Simulation summary

We ran LAK on r2SCAN geometries on an O atom (neighbours Zn at 1.91 Å (which has 4 O), Zn at 1.94 Å (4 O), Zn at 2.00 Å (4 O), Zn at 2.01 Å (3 O); 2.55 Å from the defect) at interstitial H (charge -1; as H on metal; nearest metals Zn at 1.7 Å, Zn at 1.8 Å, Zn at 2.2 Å, Zn at 2.7 Å and Zn at 2.7 Å) in amorphous oxide of In and Zn in the atomic ratio 1:5 (remark: such values missed their lab check; a learned potential made the glass; usually not the lowest form at this charge) and found that its C_Q(¹⁷O) is -2.51 MHz and its quadrupolar asymmetry parameter η_Q is 0.20.

When Ga incorporated on the Al sublattice in Al1 N1 Ti2 (space group P6_3/mmc, no. 194) is calculated with RPBE on r2SCAN geometries (remark: not checked against measurements), the dissolution energy of Ga with elemental bulk Ga and Al as reference states is -0.09 eV.

When the complex formed by Ga incorporated on the Hf sublattice and La incorporated on the Hf sublattice in ordered Hf0.5Zr0.5O2 (space group Pc, no. 7) (polar orthorhombic phase, Hf and Zr in alternate (001) planes, charge -1, spin 1/2, about C1 symmetry, nucleus: Zr with 7 O at 2.05 to 2.32 Å, 2.15 Å from the atom with the most spin) is calculated with DD-PBE0 on HSE06 geometries (remark: this charge is never the stable one; the isotropic part is numerically unsure by about 3 MHz; the isotropic part lacks core polarization), the isotropic ⁹¹Zr HFCC is -7.04 MHz.

When the complex formed by N incorporated on the C sublattice and the Si vacancy in β-carborundum (3C polytype, charge -1, spin 1, about C3v symmetry) is calculated with PBEsol on HSE06 geometries, the net unpaired spin on all carbon atoms combined is 1.84 electrons, the net unpaired spin on all nitrogen atoms combined is 0.01 electrons and the net unpaired spin on all silicon atoms combined is 0.15 electrons.